Calculated properties

* InGaZnO4 (amorphous, quench rate = 270 K/ps), In atom (bonded to 5 O at 2.08 to 2.20 Å), pristine structure from quench run 8: r2SCAN (remark: such values missed their lab check, which had only other elements; a learned potential made the glass) ¹¹⁵In quadrupolar coupling constant C_Q 261 MHz, EFG asymmetry parameter η 0.59